K₂TlInAu₄I₈ (P222) by HSE06 -> calculated band gap E_g 3.5 eV
ScTe (P6₃/mmc), substitutional Sn impurity at the Sc site, 25% Sn by r2SCAN -> a-axis length 4.093 angstrom, c-axis lattice parameter 15.64 angstrom, mean dopant–neighbour distance over the 6 closest atoms 3.532 angstrom, volume change per atom 11.67 %
PbFCl-type NdSF, (001) surface plane, 6.8 Å film by HSE06 -> electron affinity χ 4.5 eV
Ni₂Cu (C2/c), (001) surface plane, 10.1 Å film by PBEsol -> nearest-neighbor distance averaged over all atoms 2.431 angstrom, separation of the film's two opposite outermost atomic planes 8.193 angstrom, smallest interatomic separation 2.405 angstrom
ordered In₀.₁₂₅Al₀.₈₇₅P₀.₆₂₅As₀.₃₇₅ (Cm), neutral Cu in an interstitial position, 32-atom cell, from the pure elements by MACE-MPA-0+D3(BJ) (machine-learned potential) -> E_form 1.3 eV
Y₂NbIr₃ (P6₃/mmc), substitutional Sc impurity at the Y site, 1 in 12 by r2SCAN (remark: doubtful: it includes the strain energy of another functional's geometry) -> ΔE_sub 0.0 eV
MgNi₂Si₂, (100) thin film, about 11 Å thick (on the ordered crystal's own axes), with Sc for the outermost Mg by r2SCAN -> work function 4.6 eV
YIn3Ir4O14 (R-3m) by PBEsol -> net magnetization 0.0 μB per atom
LaAl₂Si₂ (P3̄m1), neutral La monovacancy, 45-atom cell, from the pure elements by PET-OMat-S (machine-learned potential) -> E_form 3.5 eV
Sr₃TaNbO₈ (R3m) by PBEsol -> electron effective mass m* 0.43 mₑ
Nb₃Mo₅ (Im3̄m) by PBEsol -> E_form -0.1 eV atom⁻¹
Ba₂SiO₄ (P2₁/m), (010) surface plane, 14.2 Å film by HSE06 -> calculated band gap E_g 4.8 eV
Al₇P₄As₃ (P1), neutral As-on-P antisite (site 1 of 2), 28-atom cell by HSE06 -> calculated largest eigenvalue gap in the neighborhood of the Fermi level 2.135 eV, calculated energy separation between the highest filled and lowest empty states 2.135 eV
Zr4SnSiGe2 (Cm) by PET-OMat-S (machine-learned potential) -> E_form -0.7 eV atom⁻¹
BaCu₂Si (P6₃/mmc), (101̄0) surface plane, 10.7 Å film by r2SCAN -> nearest-neighbor distance averaged over all atoms 2.549 angstrom, separation of the film's two opposite outermost atomic planes 9.740 angstrom, smallest interatomic separation 2.333 angstrom
V₆Au (R3̄) by PBEsol -> softest optical mode frequency at q = 0 (negative if unstable) 87.85 cm⁻¹